{"compound": "substitutional As on the Ga site near the interface of HfO2 on GaAs(110)", "system": "depth 1.1 Å into GaAs from interface 2 (bottom GaAs(110)/HfO2 interface), bonded to 3 As and 1 O", "method": "HISS", "remark": "one site in one model; the same calculation in HSE06 missed its lab check", "(+2/0) charge transition level above the VBM of GaAs [eV]": 0.18}